Calculated properties

Within TASK, an isolated sheet of WO2Cl2 is found to have an electron affinity of 5.79 eV.
Within SG4, La4PdAg3 [P4/mmm] is found to have an average DOS within approximately ±0.4 eV of the Fermi level of 1.035 states/eV per atom.
A (110) thin film of Nb8Mo (with a thickness of about 14 Å) was studied in DFT-PBEsol, where its average DOS within approximately ±0.2 eV of the Fermi level equals 1.269 states/eV per atom.
Within DFT-HSE06, RuPt12Pd3 [P4/mmm] is found to have an average DOS within approximately ±0.4 eV of the Fermi level of 1.062 states/eV per atom.
Within DFT-HSE06, the (0 1 0) TaW2Mo surface [Imm2] (film 6.7 angstroms in thickness) (remark: doubtful: it includes the strain energy of another functional's geometry) is found to have a specific surface energy of 3.56 J/m².
Within optB88-vdW, LaIr2Al2 [P4/nmm] is found to have an average DOS within approximately ±0.2 eV of the Fermi level of 0.482 states/eV per atom.
the (1 0 1) BaLa4 surface [I4/mmm] (film 3.7 angstroms in thickness) was studied in DFT-HSE06, where its work function Φ equals 2.76 eV.
Within DFT-r2SCAN, Ba2SrPd4Bi3 [C222] is found to have a unit-cell edge length a of 6.912 Å, a unit cell dimension b of 6.921 Å and a lattice constant c of 11.47 Å.
The point defect v_{Li} (q = 0) (3-fold site) in anticotunnite Li2S (supercell of 48 atoms) was studied in DFT-r2SCAN, where its mean radial displacement of the defect's first coordination shell (positive outward) equals 0.134 Å and its maximum host-atom displacement equals 0.185 Å.
Within DFT-HSE06, a neutral Rh vacancy (site 1 of 2) in BaRh2Si9 [P-1] (48-atom cell, from the pure elements) (remark: doubtful: it includes the strain energy of another functional's geometry) is found to have a formation energy E_f of 5.11 eV.
Within DFT-HSE06, the (0 1 0) BaMgO2 surface [Pnma] (film 5.2 angstroms in thickness) (remark: doubtful: it includes the strain energy of another functional's geometry) is found to have a specific surface energy of 1.21 J/m².
the (11-20) LaFeSi2 surface [R-3m] (film 7.8 angstroms in thickness) was studied in AM05 (remark: doubtful), where its work function Φ equals 3.29 eV.